Computed values

Formula & Space group & System & Functional & Remark & Surface energy [J/m2] \\
\hline
SrInP & P4/nmm & (100) surface, 10.7 Å film & HSE12 & doubtful: it includes the strain energy of another functional's geometry & 0.76 \\